DFT results

crystal	space group	system	functional	volume per atom [Å^3/atom]
Ge$_2$Hf$_3$	P4/mbm, no. 127	under biaxial strain of -1% in the (110) plane	CHGNet 0.3.0 (machine-learned potential)	19